Formula  Symmetry  Functional  Remark  Enthalpy of formation [eV atom⁻¹]
Ti6In2P  P-62m  HSE06  doubtful: it includes the strain energy of another functional's geometry  -0.5